| Crystal | Method | Remark | Result |
|---|---|---|---|
| film of calcium scandate (001) on Ca4As2O (001), fit 2 | r2SCAN+rVV10 | - | work of separation per unit area 1.13 J/m^2; shortest interatomic distance across the interface 2.20 Å; dipole-induced potential shift at the interface -0.551 eV |
| film of niobium diboride (10-11) on InGaAs2 (100) [zincblende (110)] | r2SCAN+rVV10 | this method failed a lab check: work of separation | work of separation per unit area 1.18 J/m^2 |
| film of BaMg2Bi2 (0001) on tungsten disulfide (0001) | r2SCAN+rVV10 | - | work of separation per unit area 0.394 J/m^2; shortest interatomic distance across the interface 2.80 Å; dipole-induced potential shift at the interface -0.206 eV |
| Fm-3m Ag(110) on Cmcm Sr2Ta2O7(010) | r2SCAN+rVV10 | this method failed a lab check: work of separation | work of separation per unit area 0.776 J/m^2 |
| Pm-3m FeCo(110) on Pm-3m SrTiO3(110) | r2SCAN+rVV10 | this method failed a lab check: work of separation | work of separation per unit area 1.57 J/m^2 |
| film of cerium (111) on dititanium nitride (111) | r2SCAN+rVV10 | - | interface separation energy 2.59 J/m^2; effective work of adhesion min(W_sep, 2γ_metal) 2.59 J/m^2; contact angle 36.4 °; interfacial separation 2.45 Å |
| film of monoclinic alumina (100) on barium molybdate (001) | r2SCAN+rVV10 | - | work of separation per unit area 0.860 J/m^2; shortest interatomic distance across the interface 2.02 Å; dipole-induced potential shift at the interface 0.778 eV |
| film of CaAgP (10-10) on magnesium chloride (0001) | r2SCAN+rVV10 | - | work of separation per unit area 0.256 J/m^2; shortest interatomic distance across the interface 3.09 Å; dipole-induced potential shift at the interface 0.670 eV |
| double-layer LaI2 | r2SCAN+rVV10 | - | separation energy per unit area 0.260 J/m^2; tangential stiffness 14.8 GPa/nm; interlayer gap between outermost atomic planes 3.23 Å |
| I4/m Nb5Se4(110) on R3m Sb2TeSe2(0001) | r2SCAN+rVV10 | this method failed a lab check: work of separation | work of separation per unit area 0.456 J/m^2 |
| Im-3m V(110) on P63/mmc MoS2(0001), fit 2 | r2SCAN+rVV10 | this method failed a lab check: work of separation | work of separation per unit area 2.08 J/m^2 |
| film of indium phosphate (010) on Ca5P3O12F (11-20) | r2SCAN+rVV10 | - | work of separation per unit area 1.27 J/m^2; shortest interatomic distance across the interface 2.01 Å; dipole-induced potential shift at the interface 2.19 eV |
| film of cuprous oxide (110) on copper aluminum ditelluride (110) | r2SCAN+rVV10 | - | work of separation per unit area 1.13 J/m^2; shortest interatomic distance across the interface 1.79 Å; dipole-induced potential shift at the interface -0.237 eV |
| film of rubidium pentasulfide (001) on HgCdO2 (100) | r2SCAN+rVV10 | - | work of separation per unit area 0.472 J/m^2; shortest interatomic distance across the interface 2.86 Å; dipole-induced potential shift at the interface -0.786 eV |
| film of NdHg (110) on copper (111), fit 2 | r2SCAN+rVV10 | - | work of separation per unit area 2.50 J/m^2; shortest interatomic distance across the interface 2.61 Å; contact potential difference Φ(NdHg) − Φ(Cu) -1.46 eV |
| film of titanium carbide (100) on platinum (111), fit 4 | r2SCAN+rVV10 | - | work of separation per unit area 3.49 J/m^2; shortest interatomic distance across the interface 2.06 Å; contact potential difference Φ(TiC) − Φ(Pt) -1.17 eV |
| film of magnesium (0001) on hafnium nitride (001) | r2SCAN+rVV10 | - | interface separation energy 1.52 J/m^2; effective work of adhesion min(W_sep, 2γ_metal) 1.33 J/m^2; contact angle 0 °; interfacial separation 2.74 Å |
| film of monoclinic gallium oxide (100) on cadmium tin phosphide (100), fit 2 | r2SCAN+rVV10 | - | work of separation per unit area 0.114 J/m^2; shortest interatomic distance across the interface 1.72 Å; dipole-induced potential shift at the interface -0.330 eV |
| film of titanium trialuminide (101) on magnesium antimonate (100) | r2SCAN+rVV10 | this method failed a lab check: work of separation | work of separation per unit area 3.74 J/m^2 |
| R-3 NiTiO3(0001) on F-43m GaSb(111)A | r2SCAN+rVV10 | - | work of separation per unit area 1.28 J/m^2; shortest interatomic distance across the interface 1.97 Å; dipole-induced potential shift at the interface -0.797 eV |
| film of magnesium heptaboride (011) on copper indium diselenide (101) | r2SCAN+rVV10 | - | work of separation per unit area 1.79 J/m^2; shortest interatomic distance across the interface 2.09 Å; dipole-induced potential shift at the interface 0.395 eV |
| film of gallium phosphide (110) on ceria (110) | r2SCAN+rVV10 | - | work of separation per unit area 1.46 J/m^2; shortest interatomic distance across the interface 1.91 Å; dipole-induced potential shift at the interface 2.27 eV |
| film of hexagonal cobalt (0001) on strontium zinc oxide (001) | r2SCAN+rVV10 | this method failed a lab check: work of separation | work of separation per unit area 1.63 J/m^2 |
| film of beryllium selenide (110) on copper indium diselenide (101) | r2SCAN+rVV10 | - | work of separation per unit area 0.268 J/m^2; shortest interatomic distance across the interface 2.28 Å; dipole-induced potential shift at the interface 0.0592 eV |